Calculated properties

Si (Fd-3m), ordered alloy with Mg on 1 of 16 Si sites, neutral Si15Mg cell of symmetry F-43m, in tension along [111], other stresses relaxed by RPBE → Cauchy stress at 15% tensile strain 12.9 GPa, Cauchy stress at 17.5% tensile strain 13.3 GPa, Cauchy stress at 18.8% tensile strain 13.1 GPa, Cauchy stress at 20% tensile strain 12.3 GPa
TiSi2 (Fddd), C54 structure, axes b < a < c, in uniaxial strain normal to (100), lateral lattice held by RPBE → Cauchy stress at 1.2% tensile strain 3.39 GPa, Cauchy stress at 3% tensile strain 7.84 GPa, Cauchy stress at 6% tensile strain 13.6 GPa, Cauchy stress at 9% tensile strain 17.6 GPa, Cauchy stress at 12% tensile strain 19.6 GPa, Cauchy stress at 12.8% tensile strain 19.5 GPa
MoSi2 (I4/mmm), C11b structure, in tension along [111], other stresses relaxed by r2SCAN meta-GGA (remark: past the first instability in r2SCAN) → Cauchy stress at 18.8% tensile strain 38.2 GPa, Cauchy stress at 20% tensile strain 36.3 GPa
Ru (P6_3/mmc), under a constant hydrostatic pressure of 8 GPa, in tension along [0001], other stresses relaxed, stress and strain counted from the hydrostatic state by DFT (PBEsol) → Cauchy stress at 1% tensile strain 6.40 GPa, Cauchy stress at 2.5% tensile strain 15.5 GPa, Cauchy stress at 5% tensile strain 29.0 GPa, Cauchy stress at 7.5% tensile strain 40.4 GPa
Ta (Im-3m), in uniaxial strain normal to (110), lateral lattice held by DFT (PBEsol) (remark: past the first instability in r2SCAN) → Cauchy stress at 9% tensile strain 20.6 GPa, Cauchy stress at 12% tensile strain 24.6 GPa, Cauchy stress at 15% tensile strain 27.9 GPa, Cauchy stress at 18% tensile strain 31.0 GPa, Cauchy stress at 21% tensile strain 33.3 GPa, Cauchy stress at 24% tensile strain 34.9 GPa
SiC (P63mc), 4H polytype, in tension along [10-10], other stresses relaxed by DFT (PBEsol) → Cauchy stress at 15% tensile strain 50.7 GPa, Cauchy stress at 17.5% tensile strain 52.9 GPa, Cauchy stress at 20% tensile strain 52.0 GPa, Cauchy stress at 22.5% tensile strain 44.8 GPa
BaTiO3 (P4mm), tetragonal perovskite structure, in tension along [110], other stresses relaxed by r2SCAN meta-GGA (remark: in r2SCAN the structure is unstable, or nearly so, even before it's strained) → Cauchy stress at 1% tensile strain 2.67 GPa, Cauchy stress at 2.5% tensile strain 6.55 GPa, Cauchy stress at 5% tensile strain 12.5 GPa, Cauchy stress at 7.5% tensile strain 18.1 GPa, Cauchy stress at 10% tensile strain 23.0 GPa, Cauchy stress at 12.5% tensile strain 27.5 GPa
NiAl (Pm-3m), under a constant hydrostatic pressure of 4 GPa, in tension along [111], other stresses relaxed, stress and strain counted from the hydrostatic state by r2SCAN meta-GGA (remark: past the first instability in r2SCAN) → Cauchy stress at 30% tensile strain 28.0 GPa, Cauchy stress at 32.5% tensile strain 27.4 GPa